Calculated properties

Compound & Symmetry & Case & Functional & Remark & Result \\
\hline
fluorinated monoclinic HfO$_2$($\bar{1}$11) surface at a F coverage of 18.3 nm⁻² & - & ligand transfer F* + CF3COOH → CF3COO* + HF, which hands CF3COO to a top Hf atom (originally bonded to 5 F and 3 O), in-plane supercell area: 1.31 nm2 & r²SCAN+rVV10 & the ligand ends on another atom; the starting site has a lower form; the surface is metastable, as it has a lower form & zero-point correction to the reaction energy (from the separated reactants to the separated products) -0.07 eV \\
titanium diboride (TiB$_2$) & P6/mmm & Y on the Ti site, Δμ$_i$ ≤ 0 and vacancy E$_f$ ≥ 0 as the only bounds on the rich limits, no limits from other compounds & PBEsol on r²SCAN geometries & not checked against measurements; may not be converged with the cell's size & solution energy (Ti-rich, Y from bulk Y) 2.84 eV; solution energy (B-rich, Y from bulk Y) -0.55 eV \\
sublimation Dy2(C7H11O4)6(s) → Dy2(C7H11O4)6(g) (C7H11O4 has SMILES CCOC(=O)C=C([O-])OCC) & - & crystalline molecular solid, P$\bar{1}$ symmetry, primitive-cell Z = 2 & r²SCAN+rVV10//rev-vdW-DF2 & the same calculation in rev-vdW-DF2 missed its lab check on differences between like compounds; a free molecule wasn't fully relaxed & static sublimation energy (no vibrations) 265.2 kJ/mol; sublimation enthalpy at 298 K (estimated as the static energy minus 2RT) 260.2 kJ/mol \\
first intermediate in the aqueous cleavage of the Ta-N bond of TaO(OH)2-NHTaO(OH)2 (a cluster model of the oxidised surface of a nitride of Ta) by HO2⁻ (keeping its O-O bond) & - & 3 further explicit waters, etchant at 1 mol/L, a path on which the metal first binds the new group; at this point: with the bond whole and a new group other than water on the metal & ωB97M-V/SMD//B3LYP-D4 & - & Ta-N Wiberg bond order (bond to the leaving group) 0.46; intrinsic atomic orbital charge on the central Ta 1.87 e; intrinsic atomic orbital charge on the leaving N -0.97 e \\
reaction Me-amd* → CH3NC(CH3)NCH2* + H* on Ru(10-15) precovered with 23.6 B per nm² & - & 1.35 nm² cell, Me-amd: N,N'-dimethylacetamidinate & optB88-vdW//rev-vdW-DF2 & the same calculation in rev-vdW-DF2 missed its lab check on clean surfaces' barriers; the surface itself rearranges; the layer rearranges into a higher form than its reference, and a lower one may exist; the barrier may be far too high, as the path may not begin at the reactant's lowest pose; the search may have missed a lower arrangement of the layer; the barrier may be too low, as DFT didn't follow the whole path & activation barrier from the adsorbed reactant 1.48 eV \\
zinc-blende ZnSe & F$\bar{4}$3m & N on the Se site neighboring a Se monovacancy, lowest formation energy configuration for each q & r²SCAN & not checked against measurements & lowest principal value of the elastic dipole (positive if it expands the crystal) (charge +1, Fermi level at the valence band top) -4.8 eV; middle principal value of the elastic dipole (positive if it expands the crystal) (charge +1, Fermi level at the valence band top) -4.6 eV; highest principal value of the elastic dipole (positive if it expands the crystal) (charge +1, Fermi level at the valence band top) -1.6 eV \\
alpha-gallia & - & Ni on the Ga site, defect charge -1, spin moment 2 μ$_B$, concentration 1·10²⁰ cm⁻³, neglecting scattering by free electrons and holes & r²SCAN + T-matrix and Boltzmann transport & this method missed its lab check on dopants that give free carriers; the defect's scattering is probably a little low; leaves out scattering by the defect's spin or reorientation & mean phonon-defect scattering rate from the force-constant change alone (1.5 THz) 0.074 ns⁻¹; mean phonon-defect scattering rate from the force-constant change alone (2 THz) 0.29 ns⁻¹; mean phonon-defect scattering rate from the force-constant change alone (3 THz) 2.4 ns⁻¹; mean phonon-defect scattering rate from the force-constant change alone (4 THz) 14 ns⁻¹; mean phonon-defect scattering rate from the force-constant change alone (6 THz) 12 ns⁻¹; mean phonon-defect scattering rate from the force-constant change alone (8 THz) 24 ns⁻¹ \\
near-interface N_O plus H in an a-SiO$_2$/a-InGaZnO$_4$ stack & - & a-InGaZnO$_4$ side of interface 2, d = 6.3 Å & HSE & one site in one model; the passivant doesn't stay bonded at the defect; this method missed its lab check & isotropic N-14 hyperfine coupling of the atom with the most spin (charge state +3) 39.8 MHz \\